Calculated properties

Task: estimate the rMS-RPBEl result for triclinic LiCuGa₂Se₃S (P1, no. 1) (remark: doubtful: it includes the strain energy of another functional's geometry).
Answer: energy relative to the composition-weighted average of LiCuGa₂Se₄ and LiCuGa₂S₄ in their I4̄ forms 3.741 meV per atom